Within HSE06 on r²SCAN geometries, In-site Si at the 90° P-core Shockley partial in InP (F4̄3m, cubic) (Burgers vector 1/6⟨112⟩, line along ⟨110⟩, glide plane (111), core structure: glide set, with the double-period reconstruction, one defect per 16.7 Å of line) (remark: the same calculation in r2SCAN missed its lab check in Si; includes the potential of a charged line, which depends on the cell) is found to have an Eb to the dislocation (Eb > 0 attractive), EF − E_VBM = 0.55 eV of 0.27 eV and an Eb to the dislocation (Eb > 0 attractive), EF − E_VBM = 1.35 eV of 0.96 eV.
An O atom (bonded to 2 In and 1 Zn; 3.42 Å from the defect) at interstitial H (charge +1; as a hydroxyl; nearest metals Zn at 2.4 Å, Zn at 2.5 Å, In at 2.5 Å, Zn at 2.5 Å and Ga at 2.6 Å) in amorphous phase of In-Ga-Zn-O with 5:1:6 cation stoichiometry was studied in r2SCAN (remark: not checked against measurements; a learned potential made the glass; without the cell's charged background, about 0.2 eV higher per unit of positive charge; with the core hole its sign may differ), where its initial-state O 1s core-level binding energy shift relative to the O average in the defect-free film equals -0.29 eV and its initial-state oxygen 1s core-electron binding energy minus that of the same atom without the defect equals 0.10 eV.
The ligand transfer O* + CCl4 → O-CCl3* + Cl*, which hands Cl to a top Si atom (originally bonded to 4 O) on a-SiO₂ carrying 1.4 free OH nm⁻² (1.45 nm² supercell) was studied in rev-vdW-DF2//r²SCAN+rVV10 (remark: not checked against measurements; one patch of a glass that a learned potential made; the site is in a strained three-membered ring; the surface is metastable, as it has a lower form), where its adsorption energy before reaction (negative if bound) equals -0.48 eV and its reaction energy from the separated reactants to the product equals -1.40 eV.
Within HISS, a B-on-Ga substitution in alpha-GaN (total magnetic moment 1 μB for q = +1 and 0 μB for q = 0) (remark: from an extrapolated curve; such values missed their lab check) is found to have a Franck–Condon shift dFC in charge state +1, from the geometry of charge state 0 of 1.90 eV and a S (q = +1, from the q = 0 geometry) of 46.